DFT results

compound, case, theory, remark, mean optical dielectric constant
vanadium- and nitrogen-doped tetragonal ZrO2 (space group P42/nmc) with V on 3.12% of the cation sites and N on 1.56% of the anion sites, "zero stress, one Zr31VO63N special quasirandom structure (SQS)", LDA, not checked against measurements, 5.72
scandium- and hydrogen-doped tetragonal ZrO2 (space group P42/nmc) with Sc on 6.25% of the cation sites and H on 3.12% of the anion sites, "zero stress, one Zr30Sc2O62H2 special quasirandom structure (SQS)", r2SCAN, not checked against measurements, 5.07
m-phase HfO2 (P21/c) containing scandium at 12.5% and molybdenum at 6.25% of all cations, "zero stress, one Hf26Sc4Mo2O64 special quasirandom structure (SQS)", HSE06, not checked against measurements, 4.43
lanthanum- and chlorine-doped tetragonal Hf0.5Zr0.5O2 (space group P42/nmc) with La on 6.25% of the cation sites and Cl on 3.12% of the anion sites, "zero stress, one Hf15Zr15La2O62Cl2 special quasirandom structure (SQS)", r2SCAN, "not checked against measurements; the tetragonal cell is distorted, and is tetragonal only on average", 4.86
m-phase ZrO2 (P21/c) containing germanium at 6.25% and tin at 6.25% of all cations, "zero stress, one Zr28Ge2Sn2O64 special quasirandom structure (SQS)", r2SCAN+rVV10, not checked against measurements, 4.80
m-phase Hf0.5Zr0.5O2 (P21/c) containing gallium at 9.38% and phosphorus at 9.38% of all cations, "zero stress, one Hf13Zr13Ga3P3O64 special quasirandom structure (SQS)", r2SCAN, not checked against measurements, 4.42
m-phase HfO2 (P21/c) containing silicon at 6.25% and titanium at 6.25% of all cations, "zero stress, one Hf28Si2Ti2O64 special quasirandom structure (SQS)", LDA, not checked against measurements; a more distorted form of the stress-free monoclinic phase is lower, 5.06
polar orthorhombic (Pca21) ZrO2 with Al on 3.12% of the cation sites and H on 1.56% of the anion sites, "stress-free, one quasi-random Zr31AlO63H cell", LDA, not checked against measurements, 5.47
m-phase Hf0.5Zr0.5O2 (P21/c) containing yttrium at 9.38% and vanadium at 9.38% of all cations, "zero stress, one Hf13Zr13Y3V3O64 special quasirandom structure (SQS)", r2SCAN+rVV10, not checked against measurements, 4.97
Se-substituted tetragonal HfO2 (P42/nmc) with Se on 3.12% of the anion sites, "relaxed lattice, Hf32O62Se2 simulation cell", r2SCAN, "not checked against measurements; the tetragonal cell is distorted, and is tetragonal only on average", 4.86
polar orthorhombic (Pca21) Hf0.5Zr0.5O2 with Al on 6.25% of the cation sites and P on 6.25% of the cation sites, "stress-free, one quasi-random Hf14Zr14Al2P2O64 cell", HSE06, not checked against measurements, 4.33
m-phase ZrO2 (P21/c) containing strontium at 6.25% and tungsten at 6.25% of all cations, "zero stress, one Zr28Sr2W2O64 special quasirandom structure (SQS)", r2SCAN, not checked against measurements, 4.90
"monoclinic P21/c phase of HfO2 with 3.12% of the O atoms removed for charge compensation and 12.5% of the cations replaced by La, layer by layer, in adjacent cation planes normal to the b axis of the ferroelectric phase", "relaxed lattice, Hf28La4O62 simulation cell", r2SCAN, not checked against measurements, 4.51
tetragonal (P42/nmc) HfO2 with S on 1.56% of the anion sites, "stress-free, Hf32O63S cell", LDA, "not checked against measurements; the tetragonal cell is distorted, and is tetragonal only on average; the cell is held, and may deform if free", 5.24
tetragonal (P42/nmc) HfO2 with Sr on 3.12% of the cation sites and Ta on 6.25% of the cation sites, "stress-free, one quasi-random Hf29Ta2SrO64 cell", PBEsol, "not checked against measurements; the tetragonal cell is distorted, and is tetragonal only on average", 5.22
polar orthorhombic (Pca21) ZrO2 with Y on 6.25% of the cation sites and W on 3.12% of the cation sites, "zero stress, one Zr29Y2WO64 special quasirandom structure (SQS)", LDA, not checked against measurements, 5.51
monoclinic (P21/c) Hf0.25Zr0.75O2 with La on 12.5% of the cation sites and compensating vacancies on 3.12% of the O sites, "stress-free, one quasi-random Zr21Hf7La4O62 cell", r2SCAN, not checked against measurements, 4.68
"vacancy-compensated Sr-doped Pca2₁ Hf0.25Zr0.75O2, Sr on 6.25% of cation sites and vacancies on 3.12% of O sites", "zero stress, one Zr23Hf7Sr2O62 special quasirandom structure (SQS)", PBEsol, not checked against measurements, 5.28
"P21/c Hf0.25Zr0.75O2 with 12.5% of the cations replaced by Ga, charge-balanced by O vacancies at 3.12% site concentration", "zero stress, one Zr21Hf7Ga4O62 special quasirandom structure (SQS)", LDA, not checked against measurements, 5.06
"tetragonal (P42/nmc) HfO2 with Y on 12.5% of the cation sites and compensating vacancies on 3.12% of the O sites, with the dopants filling adjacent cation planes in turn, normal to the polar phase's b axis", "stress-free, Hf28Y4O62 cell", LDA, "not checked against measurements; the tetragonal cell is distorted, and is tetragonal only on average", 5.04
polar orthorhombic (Pca21) HfO2 with Mg on 6.25% of the cation sites and Mo on 6.25% of the cation sites, "zero stress, one Hf28Mg2Mo2O64 special quasirandom structure (SQS)", LDA, not checked against measurements, 5.42
m-phase Hf0.5Zr0.5O2 (P21/c) containing magnesium at 6.25% and tungsten at 6.25% of all cations, "zero stress, one Hf14Zr14Mg2W2O64 special quasirandom structure (SQS)", r2SCAN+rVV10, not checked against measurements, 4.81
tetragonal (P42/nmc) Hf0.25Zr0.75O2 with Si on 3.12% of the cation sites, "stress-free, one quasi-random Zr24Hf7SiO64 cell", r2SCAN, "not checked against measurements; the tetragonal cell is distorted, and is tetragonal only on average", 4.92
6.25 cat.% Al-doped monoclinic (P21/c) ZrO2 with charge-compensating vacancies on 1.56% of the oxygen sites and the dopants filling consecutive cation planes perpendicular to the c axis of the polar phase, "relaxed lattice, Zr30Al2O63 simulation cell", LDA, not checked against measurements, 5.16
"P21/c ZrO2 with 12.5% of the cations replaced by Ho, charge-balanced by O vacancies at 3.12% site concentration", "zero stress, one Zr28Ho4O62 special quasirandom structure (SQS)", HSE06, not checked against measurements, 4.38
"Ga,Sc-codoped polar orthorhombic (Pca2_1) Hf0.5Zr0.5O2 with Ga on 3.12% and Sc on 3.12% of the cation sites and compensating vacancies on 1.56% of the O sites", "zero stress, one Hf15Zr15GaScO63 special quasirandom structure (SQS)", r2SCAN, not checked against measurements, 4.82
"P21/c ZrO2 with 6.25% of the cations replaced by Tm, charge-balanced by O vacancies at 1.56% site concentration", "zero stress, one Zr30Tm2O63 special quasirandom structure (SQS)", PBEsol, not checked against measurements, 5.21
m-phase ZrO2 (P21/c) containing germanium at 6.25% and titanium at 6.25% of all cations, "zero stress, one Zr28Ge2Ti2O64 special quasirandom structure (SQS)", r2SCAN, not checked against measurements, 4.91
aluminum- and chlorine-doped tetragonal ZrO2 (space group P42/nmc) with Al on 3.12% of the cation sites and Cl on 1.56% of the anion sites, "zero stress, one Zr31AlO63Cl special quasirandom structure (SQS)", LDA, not checked against measurements, 5.54
P42/nmc tetragonal HfO2 containing 9.38% aluminum and 9.38% vanadium on the metal sites, "zero stress, one Hf26Al3V3O64 special quasirandom structure (SQS)", r2SCAN+rVV10, "not checked against measurements; the tetragonal cell is distorted, and is tetragonal only on average", 4.83
polar orthorhombic (Pca21) Hf0.25Zr0.75O2 with Mg on 6.25% of the cation sites and compensating vacancies on 3.12% of the O sites, "stress-free, one quasi-random Zr23Hf7Mg2O62 cell", PBEsol, not checked against measurements, 5.26
P42/nmc tetragonal ZrO2 containing 6.25% scandium and 3.12% tungsten on the metal sites, "zero stress, one Zr29Sc2WO64 special quasirandom structure (SQS)", HSE06, "not checked against measurements; the cell is held, and may deform if free", 4.71